{"formula": "HfAlYN2", "sg": "C2/m", "xc": "r²SCAN", "remark": "doubtful: it includes the strain energy of another functional's geometry", "formation energy referenced to the R-3m phases of Al2HfN2 and Y2HfN2 [meV per atom]": -55.76}